First-principles data

r2SCAN+rVV10 gives a ferroelectric o-phase (Pca21) Hf0.5Zr0.5O2 (111) layer between two grounded N-terminated MoN (0001) contacts (6 cation planes thick, ordered alloy, NiAs-type MoN strained to fit the film, abrupt single-domain model, polarization counted from cubic fluorite, planes counted from the interface that the polarization points away from) (remark: not checked against measurements; the electrode is strained by up to 5.4%; an electrode reconstructed) an out-of-plane polar cation–anion displacement in cation layer 1 of 0.06 Å, an out-of-plane polar cation–anion displacement in cation layer 2 of 0.14 Å, an out-of-plane polar cation–anion displacement in cation layer 3 of 0.15 Å, an out-of-plane polar cation–anion displacement in cation layer 4 of 0.15 Å, an out-of-plane polar cation–anion displacement in cation layer 5 of 0.15 Å and an out-of-plane polar cation–anion displacement in cation layer 6 of 0.24 Å.

r2SCAN+rVV10 predicts that (0001)-oriented wurtzite Al0.67Sc0.33N between short-circuited silicon-terminated CoSi2(111) electrodes (8 cation planes thick, ordered alloy with zigzag chains of the rarer cation, fluorite-type CoSi2 strained to fit the film, abrupt single-domain model, planes counted from the interface that the polarization points away from) (remark: not checked against measurements; an electrode reconstructed) has an out-of-plane polar cation–anion displacement in cation layer 1 of 0.49 Å, an out-of-plane polar cation–anion displacement in cation layer 2 of 0.52 Å, an out-of-plane polar cation–anion displacement in cation layer 3 of 0.51 Å, an out-of-plane polar cation–anion displacement in cation layer 4 of 0.51 Å, an out-of-plane polar cation–anion displacement in cation layer 5 of 0.51 Å and an out-of-plane polar cation–anion displacement in cation layer 6 of 0.51 Å.

r2SCAN+rVV10 gives a polar o-phase (Pca21) Hf0.5Zr0.5O2 (111) layer between two grounded Rh (111) contacts (6 cation planes thick, ordered alloy, fcc Rh strained to fit the film, abrupt single-domain model, polarization counted from cubic fluorite, polarized from bottom to top, with one O vacancy just under cation plane 2 from the bottom (by its place in the cubic fluorite), on a site that is fourfold in the bulk, one per 45 Å², neutral cell, planes counted from the interface that the polarization points away from) (remark: not checked against measurements; the defect is spread over several sites) an out-of-plane polar cation–anion displacement in cation layer 1 of -0.18 Å, an out-of-plane polar cation–anion displacement in cation layer 2 of 0.12 Å, an out-of-plane polar cation–anion displacement in cation layer 3 of 0.18 Å, an out-of-plane polar cation–anion displacement in cation layer 4 of 0.19 Å, an out-of-plane polar cation–anion displacement in cation layer 5 of 0.19 Å and an out-of-plane polar cation–anion displacement in cation layer 6 of 0.25 Å.

r2SCAN+rVV10 gives a shorted capacitor of wurtzite ZnO (0001) between Si-ended NiSi2(111) electrodes (8 cation planes thick, fluorite-type NiSi2 strained to fit the film, abrupt single-domain model, planes counted from the interface that the polarization points away from) (remark: not checked against measurements) an out-of-plane polar cation–anion displacement in cation layer 1 of 0.60 Å, an out-of-plane polar cation–anion displacement in cation layer 2 of 0.64 Å, an out-of-plane polar cation–anion displacement in cation layer 3 of 0.65 Å, an out-of-plane polar cation–anion displacement in cation layer 4 of 0.64 Å, an out-of-plane polar cation–anion displacement in cation layer 5 of 0.64 Å and an out-of-plane polar cation–anion displacement in cation layer 6 of 0.64 Å.

r2SCAN+rVV10 gives a shorted capacitor of wurtzite GaN (0001) between CoAl(110) electrodes (8 cation planes thick, CsCl-type CoAl strained to fit the film, abrupt single-domain model, planes counted from the interface that the polarization points away from) (remark: not checked against measurements) an out-of-plane polar cation–anion displacement in cation layer 1 of 0.67 Å, an out-of-plane polar cation–anion displacement in cation layer 2 of 0.65 Å, an out-of-plane polar cation–anion displacement in cation layer 3 of 0.65 Å, an out-of-plane polar cation–anion displacement in cation layer 4 of 0.65 Å, an out-of-plane polar cation–anion displacement in cation layer 5 of 0.65 Å and an out-of-plane polar cation–anion displacement in cation layer 6 of 0.65 Å.

r2SCAN+rVV10 predicts that a short-circuited metal-insulator-metal stack (metal: Pt(111), insulator: wurtzite Al0.67Sc0.33N(0001)) (8 cation planes thick, ordered alloy with zigzag chains of the rarer cation, fcc Pt strained to fit the film, abrupt single-domain model, with 1/3 N added for each outermost cation at its top interface, polarized toward the top interface, planes counted from the interface that the polarization points away from) (remark: not checked against measurements) has an out-of-plane polar cation–anion displacement in cation layer 1 of 0.44 Å, an out-of-plane polar cation–anion displacement in cation layer 2 of 0.52 Å, an out-of-plane polar cation–anion displacement in cation layer 3 of 0.51 Å, an out-of-plane polar cation–anion displacement in cation layer 4 of 0.51 Å, an out-of-plane polar cation–anion displacement in cation layer 5 of 0.51 Å and an out-of-plane polar cation–anion displacement in cation layer 6 of 0.50 Å.

r2SCAN+rVV10 gives an MFM capacitor at 0 V (ferroelectric: tetragonal P4mm PbTiO3 (001), both electrodes: Ir (001)) (17 cation planes thick, ending in TiO2, fcc Ir strained to fit the film, abrupt single-domain model, planes counted from the interface that the polarization points away from) (remark: not checked against measurements) an out-of-plane polar cation–anion displacement in cation layer 1 of 0.23 Å, an out-of-plane polar cation–anion displacement in cation layer 2 of 0.37 Å, an out-of-plane polar cation–anion displacement in cation layer 3 of 0.28 Å, an out-of-plane polar cation–anion displacement in cation layer 4 of 0.37 Å, an out-of-plane polar cation–anion displacement in cation layer 5 of 0.29 Å and an out-of-plane polar cation–anion displacement in cation layer 6 of 0.37 Å.

r2SCAN+rVV10 predicts that a short-circuited thin-film capacitor of (001)-oriented P4mm BaTiO3 contacted by the SrO planes of two SrRuO3(001) electrodes (21 cation planes thick, ending in TiO2, cubic perovskite SrRuO3 strained to fit the film, abrupt single-domain model, planes counted from the interface that the polarization points away from) (remark: not checked against measurements) has an out-of-plane polar cation–anion displacement in cation layer 1 of 0.11 Å, an out-of-plane polar cation–anion displacement in cation layer 2 of 0.09 Å, an out-of-plane polar cation–anion displacement in cation layer 3 of 0.10 Å, an out-of-plane polar cation–anion displacement in cation layer 4 of 0.08 Å, an out-of-plane polar cation–anion displacement in cation layer 5 of 0.10 Å and an out-of-plane polar cation–anion displacement in cation layer 6 of 0.08 Å.

r2SCAN+rVV10 predicts that a short-circuited thin-film capacitor of (001)-oriented P4mm PbTiO3 contacted by the SrO planes of two SrRuO3(001) electrodes (17 cation planes thick, ending in TiO2, cubic perovskite SrRuO3 strained to fit the film, abrupt single-domain model, with Hf in place of all the outermost cations at its top interface, polarized toward the top interface, planes counted from the interface that the polarization points away from) (remark: not checked against measurements) has an out-of-plane polar cation–anion displacement in cation layer 1 of 0.23 Å, an out-of-plane polar cation–anion displacement in cation layer 2 of 0.26 Å, an out-of-plane polar cation–anion displacement in cation layer 3 of 0.22 Å, an out-of-plane polar cation–anion displacement in cation layer 4 of 0.26 Å, an out-of-plane polar cation–anion displacement in cation layer 5 of 0.22 Å and an out-of-plane polar cation–anion displacement in cation layer 6 of 0.26 Å.

r2SCAN+rVV10 predicts that wurtzite Al0.67Sc0.33N(0001) sandwiched between short-circuited Ti(0001) electrodes (8 cation planes thick, ordered alloy with zigzag chains of the rarer cation, hcp Ti strained to fit the film, single domain, planes counted from the interface that the polarization points away from) (remark: not checked against measurements; an electrode reconstructed; an interface reacted) has an out-of-plane polar cation–anion displacement in cation layer 1 of 2.44 Å, an out-of-plane polar cation–anion displacement in cation layer 2 of 0.50 Å, an out-of-plane polar cation–anion displacement in cation layer 3 of 0.52 Å, an out-of-plane polar cation–anion displacement in cation layer 4 of 0.51 Å, an out-of-plane polar cation–anion displacement in cation layer 5 of 0.50 Å and an out-of-plane polar cation–anion displacement in cation layer 6 of 0.50 Å.

r2SCAN+rVV10 gives a shorted capacitor of tetragonal (P4mm) PbTiO3 (001) between Pt(001) electrodes (9 cation planes thick, ending in PbO, fcc Pt strained to fit the film, abrupt single-domain model, planes counted from the interface that the polarization points away from) (remark: not checked against measurements) an out-of-plane polar cation–anion displacement in cation layer 1 of 0.45 Å, an out-of-plane polar cation–anion displacement in cation layer 2 of 0.29 Å, an out-of-plane polar cation–anion displacement in cation layer 3 of 0.42 Å, an out-of-plane polar cation–anion displacement in cation layer 4 of 0.32 Å, an out-of-plane polar cation–anion displacement in cation layer 5 of 0.42 Å and an out-of-plane polar cation–anion displacement in cation layer 6 of 0.31 Å.

r2SCAN+rVV10 predicts that a ferroelectric o-phase (Pca21) Hf0.5Zr0.5O2 (111) layer between two grounded Ru (0001) contacts (6 cation planes thick, ordered alloy, hcp Ru strained to fit the film, abrupt single-domain model, polarization counted from cubic fluorite, with Nb in place of all the outermost cations and 1/2 O added for each outermost cation at its top interface, polarized away from the top interface, planes counted from the interface that the polarization points away from) (remark: not checked against measurements) has an out-of-plane polar cation–anion displacement in cation layer 1 of 0.04 Å, an out-of-plane polar cation–anion displacement in cation layer 2 of 0.18 Å, an out-of-plane polar cation–anion displacement in cation layer 3 of 0.19 Å, an out-of-plane polar cation–anion displacement in cation layer 4 of 0.20 Å, an out-of-plane polar cation–anion displacement in cation layer 5 of 0.19 Å and an out-of-plane polar cation–anion displacement in cation layer 6 of 0.24 Å.

r2SCAN+rVV10 gives wurtzite AlN(0001) sandwiched between short-circuited Zr(0001) electrodes (8 cation planes thick, hcp Zr strained to fit the film, single domain, planes counted from the interface that the polarization points away from) (remark: not checked against measurements; an electrode reconstructed; an interface reacted) an out-of-plane polar cation–anion displacement in cation layer 1 of 3.61 Å, an out-of-plane polar cation–anion displacement in cation layer 2 of 0.59 Å, an out-of-plane polar cation–anion displacement in cation layer 3 of 0.59 Å, an out-of-plane polar cation–anion displacement in cation layer 4 of 0.59 Å, an out-of-plane polar cation–anion displacement in cation layer 5 of 0.59 Å and an out-of-plane polar cation–anion displacement in cation layer 6 of 0.59 Å.

r2SCAN+rVV10 predicts that a shorted capacitor of tetragonal (P4mm) BaTiO3 (001) between Rh-ended RhAl(001) electrodes (16 cation planes thick, ending in TiO2 below and BaO above, CsCl-type RhAl strained to fit the film, abrupt single-domain model, polarized toward the top interface, reached by spontaneous reversal from the opposite polarity, planes counted from the interface that the polarization points away from) (remark: not checked against measurements; the electrode is strained by up to 5.7%) has an out-of-plane polar cation–anion displacement in cation layer 1 of 0.11 Å, an out-of-plane polar cation–anion displacement in cation layer 2 of 0.12 Å, an out-of-plane polar cation–anion displacement in cation layer 3 of 0.15 Å, an out-of-plane polar cation–anion displacement in cation layer 4 of 0.13 Å, an out-of-plane polar cation–anion displacement in cation layer 5 of 0.15 Å and an out-of-plane polar cation–anion displacement in cation layer 6 of 0.13 Å.

r2SCAN+rVV10 gives a short-circuited metal-insulator-metal stack (metal: Ir(111), insulator: wurtzite Al0.67Sc0.33N(0001)) (8-cation-layer monodomain film, minority cations ordered in zigzag chains, sharp interfaces, fcc Ir electrodes strained to the film lattice, layer index increasing in the direction of the polarization) (remark: not checked against measurements) an out-of-plane polar cation–anion displacement in cation layer 1 of 0.48 Å, an out-of-plane polar cation–anion displacement in cation layer 2 of 0.52 Å, an out-of-plane polar cation–anion displacement in cation layer 3 of 0.52 Å, an out-of-plane polar cation–anion displacement in cation layer 4 of 0.52 Å, an out-of-plane polar cation–anion displacement in cation layer 5 of 0.51 Å and an out-of-plane polar cation–anion displacement in cation layer 6 of 0.52 Å.

r2SCAN+rVV10 predicts that (0001)-oriented wurtzite GaN between short-circuited (110)-oriented WSi2 electrodes (8 cation planes thick, tetragonal WSi2 strained to fit the film, abrupt single-domain model, planes counted from the interface that the polarization points away from) (remark: not checked against measurements; the electrode is strained by up to 6.1%; an electrode reconstructed) has an out-of-plane polar cation–anion displacement in cation layer 1 of 0.66 Å, an out-of-plane polar cation–anion displacement in cation layer 2 of 0.65 Å, an out-of-plane polar cation–anion displacement in cation layer 3 of 0.65 Å, an out-of-plane polar cation–anion displacement in cation layer 4 of 0.65 Å, an out-of-plane polar cation–anion displacement in cation layer 5 of 0.65 Å and an out-of-plane polar cation–anion displacement in cation layer 6 of 0.65 Å.

r2SCAN+rVV10 predicts that a short-circuited metal-insulator-metal stack (metal: Mo(110), insulator: wurtzite AlN(0001)) (6 cation planes thick, bcc Mo strained to fit the film, abrupt single-domain model, planes counted from the interface that the polarization points away from) (remark: not checked against measurements) has an out-of-plane polar cation–anion displacement in cation layer 1 of 0.61 Å, an out-of-plane polar cation–anion displacement in cation layer 2 of 0.60 Å, an out-of-plane polar cation–anion displacement in cation layer 3 of 0.60 Å, an out-of-plane polar cation–anion displacement in cation layer 4 of 0.60 Å, an out-of-plane polar cation–anion displacement in cation layer 5 of 0.60 Å and an out-of-plane polar cation–anion displacement in cation layer 6 of 0.64 Å.

r2SCAN+rVV10 predicts that an MFM capacitor at 0 V (ferroelectric: tetragonal P4mm KNbO3 (001), both electrodes: Ag (001)) (16 cation planes thick, ending in NbO2 below and KO above, fcc Ag strained to fit the film, abrupt single-domain model, polarized toward the top interface, planes counted from the interface that the polarization points away from) (remark: not checked against measurements) has an out-of-plane polar cation–anion displacement in cation layer 1 of 0.25 Å, an out-of-plane polar cation–anion displacement in cation layer 2 of 0.17 Å, an out-of-plane polar cation–anion displacement in cation layer 3 of 0.22 Å, an out-of-plane polar cation–anion displacement in cation layer 4 of 0.16 Å, an out-of-plane polar cation–anion displacement in cation layer 5 of 0.20 Å and an out-of-plane polar cation–anion displacement in cation layer 6 of 0.15 Å.

r2SCAN+rVV10 predicts that (0001)-oriented wurtzite Al0.67Sc0.33N between short-circuited nitrogen-terminated VN(111) electrodes (t = 8 cation layers, ordered zigzag chains of minority cations, VN (B1) strained to film, monodomain, abrupt interfaces, layers numbered along +P) (remark: not checked against measurements; an electrode reconstructed) has an out-of-plane polar cation–anion displacement in cation layer 1 of 0.39 Å, an out-of-plane polar cation–anion displacement in cation layer 2 of 0.50 Å, an out-of-plane polar cation–anion displacement in cation layer 3 of 0.50 Å, an out-of-plane polar cation–anion displacement in cation layer 4 of 0.50 Å, an out-of-plane polar cation–anion displacement in cation layer 5 of 0.50 Å and an out-of-plane polar cation–anion displacement in cation layer 6 of 0.48 Å.